Computed values

zinc-blende aluminium antimonide, N_{Sb} / DD-RSH-CAM / highest stable charge: 0.00 e
gaseous CF2BrCF2 / ωB97M-V//ωB97X-D3(BJ) (remark: not checked against measurements) / adiabatic electron affinity (the anion is in loosely held pieces): 2.83 eV